Simulation summary

Zr$_{3}$TiN$_{4}$ [P$\bar{3}$m1] by r²SCAN -> crystal density 6.87 g/cm^3, energy above the lowest-energy combination of other phases 44 meV atom⁻¹, E$_{coh}$ 7.02 eV per atom, electronic density of states at the Fermi level N(E$_{F}$) 0.20 per eV per atom
Cs$_{2}$CuCdInS$_{4}$ [Cc] by r²SCAN -> crystal density 4.50 g/cm^3, energy above the lowest-energy combination of other phases 32 meV atom⁻¹, E$_{coh}$ 3.28 eV per atom
In$_{2}$Sn$_{3}$Bi$_{2}$ [Pnnm] by r2SCAN+rVV10 -> crystal density 8.33 g/cm^3, energy above the lowest-energy combination of other phases 138 meV atom⁻¹, E$_{coh}$ 2.85 eV per atom, electronic density of states at the Fermi level N(E$_{F}$) 0.44 per eV per atom
LiNiPO4 [Imma] by r2SCAN+U -> crystal density 4.31 g/cm^3, energy above the lowest-energy combination of other phases 56 meV atom⁻¹